Computed values

LaPdIn2 (space group Cmmm), on the lattice of LaNiIn2; GGA-PBEsol; calculated energy gap 0.0 eV
LuAgV4O12 (space group P-1); GGA-PBEsol; calculated energy gap 1.5 eV